Simulation summary

Calculations on [As(C<sub>2</sub>H<sub>4</sub>NO<sub>2</sub>)<sub>2</sub>(OH)] in aqueous solution (seesaw, singlet, ligand bound by 2 amine N and 1 carboxyl O; ligand, in any protonation state: glycinate) with B3LYP-D4/C-PCM with 12 explicit outer waters (remark: a species may have a lower form) yield an As–O(ligand carboxyl) bond distance (mean) of 1.901 Å, an avg. d(As–N_amine) of 2.216 Å, a mean As–OH bond distance of 1.782 Å, a H-bond count with outer waters (solute as donor) of 2 and a number of hydrogen bonds donated to the solute by outer-shell water molecules of 6.